Calculated properties

- an adatom of Y on free-standing monolayer InSe: r2SCAN+rVV10 + spin-orbit coupling (remark: the same atoms are lower as another defect; such values missed their lab check) ε(+/0) − Ev 1.36 eV, Ec − ε(+/0) 0.69 eV, vacuum-referenced (+1/0) charge transition level -4.88 eV, ε(0/-) − Ev 1.88 eV, Ec − ε(0/-) 0.17 eV, vacuum-referenced (0/-1) charge transition level -4.36 eV
- monoclinic hafnium oxide, point defect Se_{O}, O site with 3 Hf ligands, mean bond length 2.08 Å, net spin moment 0 μB when the charge is +6 and 1 μB when it is +5, metastable geometry at charge +5: DD-r2SCAN (remark: it has rearranged away from the named sites; one charge is never the lowest (negative U); an unsure charge correction) ε(6+/5+) − Ev 2.22 eV, Ec − ε(6+/5+) 4.36 eV
- anatase (titanium dioxide), point defect Rh_{Ti}: HSE06 (remark: less sure for a partly filled d or f shell; the carriers may be the host's own; a charge may not be stable; the host's gap is unsure) ε(3+/2+) − Ev 0.68 eV, Ec − ε(3+/2+) 3.00 eV
- sapphire (alumina), point defect Ru_{i}, ground-state configuration in each charge state: r2SCAN (remark: not checked against measurements) ε(2+/+) − Ev 4.57 eV, rate of change with pressure of ET − EV for the (+2/+1) level 4 meV/GPa, pressure coefficient of the (+2/+1) transition level relative to the conduction band, as depth below the CBM 46 meV/GPa